DFT results

When SnO$_2$ (Pbcn, orthorhombic) is calculated with DFT-HSE06, the magnetic moment is 0.00 μB/atom.

We ran DFT-r2SCAN on Nb$_2$PtAl$_3$ (P6$_3$/mmc, hexagonal) and found that its magnetic moment is 0.00 μB/atom.

When Mg$_7$MnSc$_{16}$O$_{32}$ (P$\bar{4}$3m, cubic) is calculated with r2SCAN0 (remark: the magnetic order is undecided), the magnetic moment is 0.09 μB/atom.

We ran DFT-HSE06 on Ca$_3$MoN$_4$ (Pmn2$_1$, orthorhombic) and found that its magnetic moment is 0.00 μB/atom.

We ran DFT-r2SCAN on Sc$_7$WB$_{24}$O$_{48}$ (P1, triclinic) (remark: the magnetic order is undecided) and found that its magnetic moment is 0.04 μB/atom.

We ran DFT-HSE06 on Li$_2$CdTiO$_4$ (I$\bar{4}$2m, tetragonal) and found that its magnetic moment is 0.00 μB/atom.

We ran DFT-r2SCAN on Cu$_3$GeSe$_4$ (I$\bar{4}$2m, tetragonal) and found that its magnetic moment is 0.00 μB/atom.

We ran DFT-HSE06 on CaTeO$_3$ (P2$_1$, monoclinic) and found that its magnetic moment is 0.00 μB/atom.

When BiMg2O2(AsO4) (Cmcm) is calculated with r2SCAN+rVV10, the magnetic moment is 0.00 μB/atom.

When Sr$_{15}$HgCo$_8$Nb$_8$O$_{48}$ (I$\bar{4}$, tetragonal) is calculated with r2SCAN+U, the magnetic moment is 0.00 μB/atom.

When Nb2Te (P4/nmm) is calculated with optB86b-vdW, the magnetic moment is 0.00 μB/atom.

We ran r2SCAN+U on Bi$_2$FeGaO$_6$ (R3, rhombohedral) and found that its magnetic moment is 0.00 μB/atom.

When TlPt$_2$S$_3$ (P$\bar{3}$m1, trigonal) is calculated with r2SCAN+rVV10, the magnetic moment is 0.00 μB/atom.

We ran r2SCAN+rVV10 on Ca$_3$Ni$_8$In$_4$ (P6$_3$mc, hexagonal) and found that its magnetic moment is 0.00 μB/atom.

When TiSnO$_4$ (P$\bar{4}$2$_1$m, tetragonal) is calculated with r2SCAN+rVV10, the magnetic moment is 0.00 μB/atom.

When Ta$_2$Mn$_3$Ir (P6$_3$/mmc, hexagonal) is calculated with DFT-r2SCAN, the magnetic moment is 0.00 μB/atom.

When CdIn$_2$GeSb$_4$ (I$\bar{4}$2m, tetragonal) is calculated with HSE06+D3, the magnetic moment is 0.00 μB/atom.

When half-Heusler ScNiSb is calculated with DFT-r2SCAN, the magnetic moment is 0.00 μB/atom.

When Ca$_4$CuGa$_3$ (Amm2, orthorhombic) is calculated with r2SCAN+rVV10, the magnetic moment is 0.03 μB/atom.

We ran r2SCAN+rVV10 on Pd3Se4 (C2/m) and found that its magnetic moment is 0.00 μB/atom.

We ran DFT-r2SCAN on Pd4SiSb (Pnma) and found that its magnetic moment is 0.00 μB/atom.

When CaRhBi2 (P4/nmm) is calculated with DFT (LDA), the magnetic moment is 0.00 μB/atom.

When K$_2$UTeO$_7$ (P2$_1$/c, monoclinic) is calculated with r2SCAN+rVV10, the magnetic moment is 0.00 μB/atom.

We ran DFT-r2SCAN on Sc2TaCo5B2 (P4/mbm) (remark: the magnetic order is undecided) and found that its magnetic moment is 0.11 μB/atom.